DFT results

Calculations on ordered Mg$_{0.5}$Zn$_{0.5}$Te (P-4m2) (ε$_{biax}$ = -3% in the (001) plane) with DFT-PBEsol yield a Θ$_D$ (elastic) of 191.3 K.
With DFT-PBEsol, we obtain for CdBeSSe (P3m1) a Θ$_D$ (elastic) of 282.7 K.
With DFT-PBEsol, we obtain for ordered K$_{0.25}$Li$_{0.75}$F (Pm-3m) a Θ$_D$ (elastic) of 513.6 K.
With DFT-PBEsol, we obtain for MgZn2Se3 (I-4m2) a Θ$_D$ (elastic) of 257.4 K.
Calculations on Al2PAs (R-3m) with DFT-PBEsol yield a Θ$_D$ (elastic) of 457.9 K.
Calculations on wurtzite magnesium monosulfide with DFT-PBEsol yield a Θ$_D$ (elastic) of 346.8 K.
With DFT-r2SCAN, we obtain for the Ir-Rh-Ag compound IrRhAg$_2$ (P3m1) a Θ$_D$ (elastic) of 295.5 K.
Calculations on B2 CaCd (Pm-3m) with DFT-PBEsol yield a Θ$_D$ (elastic) of 231.4 K.